With r2SCAN+U with spin–orbit coupling, we obtain for conduction electrons in TiNb3O6 (R-3) (remark: The undoped crystal's own electrons and holes change the coefficient by 10 μV/K or more up to 10¹⁸ per cm³ at 600 K and up to 10²⁰ at 900 K, and the second set's often at heavier doping and lower temperature too. Those values, of which some even have their sign reversed, hang on the gap, and on giving electrons and holes the same relaxation time. HSE06 gives these bands a gap of 1.36 eV) a maximum S²σ/τ at 300 K of 12 ×10¹⁰ W/(m K² s), a maximum S²σ/τ at 600 K of 14 ×10¹⁰ W/(m K² s) and a maximum S²σ/τ at 900 K of 13 ×10¹⁰ W/(m K² s). Calculations on conduction electrons in Ba2NdBiO6 (C2/m) with HSE06 yield a maximum S²σ/τ at 300 K of 5.8 ×10¹⁰ W/(m K² s), a maximum S²σ/τ at 600 K of 20 ×10¹⁰ W/(m K² s) and a maximum S²σ/τ at 900 K of 38 ×10¹⁰ W/(m K² s). With r2SCAN with spin–orbit coupling, we obtain for conduction electrons in Ag3AsS4 (silver thioarsenate) (P-43n) (remark: The undoped crystal's own electrons and holes change the coefficient by 10 μV/K or more up to 10¹⁸ per cm³ at 900 K, and the second set's often at heavier doping and lower temperature too. Those values hang on the gap, and on giving electrons and holes the same relaxation time. r2SCAN usually makes a gap too narrow. HSE06 gives these bands a gap of 1.38 eV) a maximum S²σ/τ at 300 K for abs(S) ≥ 100 μV/K of 1.9 ×10¹⁰ W/(m K² s) and a maximum S²σ/τ at 600 K for abs(S) ≥ 100 μV/K of 5.4 ×10¹⁰ W/(m K² s). Calculations on conduction electrons in MgZnS2 (R3m) with r2SCAN with spin–orbit coupling yield a maximum S²σ/τ at 300 K of 2.0 ×10¹⁰ W/(m K² s), a maximum S²σ/τ at 600 K of 5.4 ×10¹⁰ W/(m K² s) and a maximum S²σ/τ at 900 K of 9.6 ×10¹⁰ W/(m K² s). With r2SCAN with spin–orbit coupling, we obtain for conduction electrons in Cu2CdGeTeS3 (Cm) (remark: The undoped crystal's own electrons and holes change the coefficient by 10 μV/K or more up to 10¹⁸ per cm³ at 600 K and up to 10¹⁹ at 900 K, and the second set's often at heavier doping and lower temperature too. Those values hang on the gap, and on giving electrons and holes the same relaxation time. r2SCAN usually makes a gap too narrow. HSE06 gives these bands a gap of 1.17 eV) a maximum S²σ/τ at 300 K of 2.8 ×10¹⁰ W/(m K² s), a maximum S²σ/τ at 600 K of 10 ×10¹⁰ W/(m K² s) and a maximum S²σ/τ at 900 K of 20 ×10¹⁰ W/(m K² s). With r2SCAN with spin–orbit coupling, we obtain for hole carriers in Ca3Al3TaSi2O14 (CTAS) (P321) (remark: The holes are so heavy that they may hop rather than move in bands, which the calculation assumes) a maximum S²σ/τ at 300 K of 14 ×10¹⁰ W/(m K² s), a maximum S²σ/τ at 600 K of 16 ×10¹⁰ W/(m K² s) and a maximum S²σ/τ at 900 K of 16 ×10¹⁰ W/(m K² s). Calculations on conduction electrons in PtSiSb (Pbca) with HSE06 with spin–orbit coupling yield a maximum S²σ/τ at 300 K for abs(S) ≥ 100 μV/K of 5.7 ×10¹⁰ W/(m K² s) and a maximum S²σ/τ at 600 K for abs(S) ≥ 100 μV/K of 15 ×10¹⁰ W/(m K² s). Calculations on conduction electrons in CaAl2Ge2 (P-3m1) with r2SCAN with spin–orbit coupling (remark: The undoped crystal's own electrons and holes change the coefficient by 10 μV/K or more up to 10²⁰ per cm³ at 300 K, up to 10²⁰ at 600 K and up to 10²⁰ at 900 K, and the second set's often at heavier doping and lower temperature too. Those values hang on the overlap, and on giving electrons and holes the same relaxation time. r2SCAN can close a real gap. HSE06 gives these bands no gap) yield a maximum S²σ/τ at 900 K for abs(S) ≥ 100 μV/K of 61 ×10¹⁰ W/(m K² s). With HSE06 with spin–orbit coupling, we obtain for conduction electrons in BaAs2P (C2/m) a maximum S²σ/τ at 300 K for abs(S) ≥ 100 μV/K of 4.6 ×10¹⁰ W/(m K² s), a maximum S²σ/τ at 600 K for abs(S) ≥ 100 μV/K of 12 ×10¹⁰ W/(m K² s) and a maximum S²σ/τ at 900 K for abs(S) ≥ 100 μV/K of 33 ×10¹⁰ W/(m K² s). With HSE06, we obtain for hole carriers in Bi7Ta3O18 (P1) (remark: The holes are so heavy that they may hop rather than move in bands, which the calculation assumes) a maximum S²σ/τ at 300 K of 3.7 ×10¹⁰ W/(m K² s), a maximum S²σ/τ at 600 K of 4.2 ×10¹⁰ W/(m K² s) and a maximum S²σ/τ at 900 K of 4.1 ×10¹⁰ W/(m K² s). With HSE06 with spin–orbit coupling, we obtain for hole carriers in Cu3PO4 (copper(I) phosphate) (I-42m) a maximum S²σ/τ at 300 K of 19 ×10¹⁰ W/(m K² s), a maximum S²σ/τ at 600 K of 29 ×10¹⁰ W/(m K² s) and a maximum S²σ/τ at 900 K of 30 ×10¹⁰ W/(m K² s). Calculations on hole carriers in SiSeS (P21/c) with r2SCAN with spin–orbit coupling yield a maximum S²σ/τ at 300 K of 21 ×10¹⁰ W/(m K² s), a maximum S²σ/τ at 600 K of 26 ×10¹⁰ W/(m K² s) and a maximum S²σ/τ at 900 K of 27 ×10¹⁰ W/(m K² s). With r2SCAN with spin–orbit coupling, we obtain for holes in Ca3AsBr3 (Pm-3m) a maximum S²σ/τ at 300 K of 5.1 ×10¹⁰ W/(m K² s), a maximum S²σ/τ at 600 K of 17 ×10¹⁰ W/(m K² s) and a maximum S²σ/τ at 900 K of 34 ×10¹⁰ W/(m K² s). With HSE06 with spin–orbit coupling, we obtain for electrons in ScNbS4 (C2/m) a maximum S²σ/τ at 300 K of 9.4 ×10¹⁰ W/(m K² s), a maximum S²σ/τ at 600 K of 28 ×10¹⁰ W/(m K² s) and a maximum S²σ/τ at 900 K of 45 ×10¹⁰ W/(m K² s). Calculations on hole carriers in chalcopyrite silver gallium selenide with r2SCAN with spin–orbit coupling (remark: The undoped crystal's own electrons and holes change the coefficient by 10 μV/K or more up to 10¹⁸ per cm³ at 900 K, and the second set's often at heavier doping and lower temperature too. Those values hang on the gap, and on giving electrons and holes the same relaxation time. r2SCAN usually makes a gap too narrow. HSE06 gives these bands a gap of 1.41 eV) yield a maximum S²σ/τ at 300 K for abs(S) ≥ 100 μV/K of 7.9 ×10¹⁰ W/(m K² s). With r2SCAN with spin–orbit coupling, we obtain for hole carriers in HgBeS2 (Pna21) a maximum S²σ/τ at 300 K of 9.1 ×10¹⁰ W/(m K² s), a maximum S²σ/τ at 600 K of 27 ×10¹⁰ W/(m K² s) and a maximum S²σ/τ at 900 K of 40 ×10¹⁰ W/(m K² s).